First-principles data

With r2SCAN, we obtain for a complex of zirconium on the aluminum site and an aluminum vacancy in 2H-aluminum nitride (in the q = -2 charge state) a Bader charge of N (one atom 3.5 Å from the defect's centre) of -2.29 e, a Bader charge of Al (mean over 2 atoms 4.0 Å from the defect's centre) of 2.40 e, a Bader charge of N (one atom 4.1 Å from the defect's centre) of -2.40 e, a Bader charge of Al (one atom 4.1 Å from the defect's centre) of 2.39 e and a Bader charge of Al (one atom 4.2 Å from the defect's centre) of 2.39 e.